First-principles data

crystal & symmetry & case & theory & atomic volume [Å³/atom] \\
\hline
intermetallic TiCoPtAl & F-43m & -2.4% uniaxial strain along [001] & PET-OMat-S (machine-learned potential) & 14.0 \\
MgZn5O6 & C222 & - & r2SCAN & 11.9 \\